Computed values

## orthorhombic WSi₂C₃ (#44)
rSCAN results
remark: doubtful: it includes the strain energy of another functional's geometry
energy of formation: 0.21 eV per atom

## hexagonal Ta₂Nb₂CN₃ (#187)
SevenNet-l3i5 (machine-learned potential) results
energy of formation: -0.75 eV per atom

## tetragonal NbIrAl₂ (#119)
GGA-PBEsol results
energy of formation: -0.47 eV per atom

## orthorhombic GaAl₂P₂As (#44)
PET-OMat-S (machine-learned potential) results
energy of formation: -0.52 eV per atom

## orthorhombic Au₂S₃ (#43)
SevenNet-l3i5 (machine-learned potential) results
energy of formation: 0.08 eV per atom

## monoclinic TiNbAl₆ (#12)
LDA results
energy of formation: -0.43 eV per atom

## Cr5VC4 (P-3m1)
PET-OMat-S (machine-learned potential) results
energy of formation: -0.05 eV per atom

## Sn4C3Ge (P3m1)
MACE-MPA-0 (machine-learned potential) results
remark: doubtful: it includes the strain energy of another functional's geometry
energy of formation: 0.69 eV per atom

## rhombohedral Mg₂SnGeO₆ (#146)
MACE-MPA-0 (machine-learned potential) results
energy of formation: -2.25 eV per atom

## tetragonal ScBAl₂N₄ (#111)
GGA-PBE results
energy of formation: -1.08 eV per atom

## orthorhombic Ba₃HfZr₂O₉ (#65)
SevenNet-0 (machine-learned potential) results
energy of formation: -3.32 eV per atom

## orthorhombic ScInZr₂N₄ (#65)
PET-OMat-S (machine-learned potential) results
energy of formation: -1.25 eV per atom